DFT results

compound & symmetry & system & theory & remark & result \\
\hline
(112̄0)-oriented YScCTe surface & P6₃mc & t_film = 5.5 Å & DFT (PBEsol) & - & surface energy 1.24 J/m2 \\
SnPtS₂Se₂ & Cm & 2D slab, 1 ML & r2SCAN+D3(BJ)-ATM+SOC & doubtful & electron affinity 4.57 eV \\
(110)-oriented WAlO₄ surface & C2/m & t_film = 9.7 Å & hybrid DFT (HSE06) & - & ionization energy 6.08 eV \\
Ti₂NbZn₃ & P4/mmm & Zr substitutional on Ti (Zr_{Ti}), 1 out of 8 & r2SCAN+D3(BJ) & - & density of states within about 0.4 eV of the Fermi level 0.776 states/eV per atom \\
(010)-oriented HfTa₂C₂ surface & Immm & t_film = 4.3 Å & DFT (r2SCAN) & - & work function 3.73 eV \\
NdO₂ & C2/m & - & DFT (PBEsol) & - & largest spin moment on one atom 2.818 μB \\
In₂Ga₂TeSe₂S & Pm & - & r2SCAN+D3(BJ) & - & volume 27.9 Å³/atom \\
Ta₂Sn & I4/mmm & Pb substitutional on Ta (Pb_{Ta}), 1 out of 18 & PET-OMAD-S (machine-learned potential) & - & substitution energy 1.98 eV \\
CaYRhGa & Amm2 & (010) surface, 6.0 Å film & hybrid DFT (HSE06) & doubtful: it includes the strain energy of another functional's geometry & surface energy 0.97 J/m2 \\
TiMnO₄ & I4̄m2 & - & PBEsol+DMFT & - & largest lasting moment of a d shell in the paramagnet 2.933 μB; largest instantaneous moment of a d shell 3.139 μB \\
ZnIn₅Te₈ & C2 & neutral Te vacancy (V_{Te}) (site 4 of 4), 28-atom cell, μi = μi(pure element) & BEEF-vdW & doubtful: it includes the strain energy of another functional's geometry & formation energy 0.16 eV \\
Fr₃IrF₆ & Fm3̄m & neutral O interstitial (Oᵢ), calculated in a cell of 30 atoms & DFT (PBEsol) & - & net spin moment of the cell 2 μB \\
NbW₃S₇Te & P3m1 & neutral S vacancy (V_{S}) (site 1 of 7), calculated in a cell of 36 atoms & r2SCAN+D3(BJ) & - & mean outward shift of the defect site's first shell of neighbours -0.015 Å; largest shift of a host atom 0.057 Å \\
Sc₃Fe₄Ge₂Si₂ & Immm & neutral antisite Sc on the Ge sublattice (Sc_{Ge}), 33-atom cell, μi = μi(pure element) & DFT (r2SCAN) & not the ground state & formation energy 2.53 eV \\
(112̄0)-oriented Sr₂AsI surface & R3̄m & t_film = 13.7 Å & HISS & - & calculated band gap 1.86 eV \\
MgCu₂TiS₄ & I4̄ & - & mBJ & doubtful & mean electron effective mass 1.61 m_e \\